First-principles data

According to r2SCAN, β-NaFeO2-type lithium indium disulfide has a D_calc of 3.37 g cm⁻³, a signed distance to the hull of all other phases (positive above) of -63 meV atom⁻¹ and an energy of cohesion of 3.61 eV atom⁻¹. Measurements on it find a density of 3.44 g/cm³ (single crystal, annealed, rose-coloured). At the r2SCAN level, ZrTiNi2P2 [P2_1/m] shows a √⟨v_F²⟩ of 2.23 10⁵ m/s. At the PBEsol level, Lu2NbRu2Ir [P4/mmm] shows a net magnetization of 0.00 μ_B/atom. At the PBEsol level, Sr2AuAs [Fm-3m] shows a full-QHA αV/3 at 300 K (PBEsol) of 19.6 ppm/K and a fraction of the positive contribution to thermal expansion canceled by modes with negative Grüneisen parameters at 300 K (PBEsol) of 0.0 %.